First-principles data

At the r²SCAN+rVV10 level, BiSbS2I2 in Pmc21 (remark: without LO-TO splitting) shows an ω_max(Γ) of 317 cm⁻¹.

According to HSE, magnesium nickel hydride (Mg2NiH4) in I-42m, #121 has a calculated band gap of 0.62 eV. Experimentally, Mg2NiH4 (low-temperature monoclinic, C2/c) has a band gap of 1.68 eV (powder, resistivity and reflection).

At the r²SCAN level, titanium nickel germanide (TiNiGe) in Pnma, #62 shows a V/N of 13.7 A^3/atom.

According to r²SCAN+rVV10, 1T-tin disulfide has a thermal-conductivity-weighted median phonon mean free path at 300 K from r2SCAN BTE calculations of 65.4 nm, an isotropic average of the lattice thermal conductivity tensor at 300 K without isotopic disorder (phonon Boltzmann equation, r2SCAN meta-GGA) of 11.78 W/mK, a four-phonon scattering fraction for heat-carrying modes at 300 K from the Boltzmann transport equation with r2SCAN of 4 % and a largest principal value of the lattice thermal conductivity tensor at 300 K from r²SCAN with van der Waals interactions of 16.2 W/mK.

According to PET-MAD, harmonic (on a structure that the potential relaxed and DFT didn't), lithium strontium antimonide (LiSrSb) in P63/mmc, #194 (element: Sr) has a MLIP-predicted lowest ω_opt(Γ) (< 0 if imaginary) of 80 cm⁻¹, a highest zone-centre mode wavenumber from an ML force field neglecting LO/TO splitting of 358 cm⁻¹, a lowest vibrational wavenumber among modes that double the unit cell (machine-learned force field, negative when imaginary) of -11 cm⁻¹ and a highest phonon frequency from a machine-learned interatomic potential of 377 cm⁻¹.

According to r²SCAN, barium zirconium oxide (Ba3ZrO5) in Pmm2, #25 has a calculated minimum direct energy gap of 3.33 eV.

According to r²SCAN, calcium rhodium hydride (CaRhH3) in Pm-3m, #221 has a minimum over directions of the r2SCAN phonon-limited resistivity ρ at 300 K of 1.93 μΩ-cm, a r2SCAN electrical resistivity anisotropy ratio (max/min) of 1, an electrical resistivity due to phonon scattering at 77 K, calculated with Ziman's formula and the r2SCAN functional of 0.14 μΩ-cm, a temperature coefficient of the phonon-limited resistivity at 300 K in r2SCAN of 0.72 % per K, a Drude momentum relaxation time at T = 300 K calculated with r²SCAN of 66.2 fs and an intraband plasma energy at the r2SCAN level of 6.19 eV.

According to G₀W₀@r²SCAN, CsBiMo2O8 in P-3m1 has a calculated difference between the direct and fundamental G0W0 band gaps without excitonic effects of 0.06 eV.